Simulation summary

orthorhombic Mo3CrB4 (Amm2) | r2SCAN | EFG tensor eigenvalue Vzz for Cr -1.26 ×10²¹ V/m² | η of the EFG at Cr 0.31 | magnitude of the Cr quadrupole coupling constant 4.59 MHz | highest Cr NQR frequency 2.33 MHz
TiSnO4 (I41md) | r2SCAN | EFG tensor eigenvalue Vzz for Ti -2.70 ×10²¹ V/m² | η of the EFG at Ti 0.27 | magnitude of the Ti quadrupole coupling constant 16.1 MHz | highest Ti NQR frequency 3.43 MHz | EFG tensor eigenvalue Vzz for Sn 5.92 ×10²¹ V/m² | η of the EFG at Sn 0.18